DFT results

Crystal & Case & Theory & Remark & Overall reaction energy per atom removed [eV] \\
\hline
bare (0001) surface of α-Al$_2$O$_3$ & reaction Al* + 3 H(Me2amd)(g) → Al vacancy holding 3 H + Al(Me2amd)3(g) (Me2amd = N,N'-dimethylacetamidinate) at a top Al atom (originally bonded to 3 O), 1.37 nm^2 surface supercell & rev-vdW-DF2//r2SCAN+rVV10 & r2SCAN+rVV10 missed its lab check on which materials etch & -0.98 \\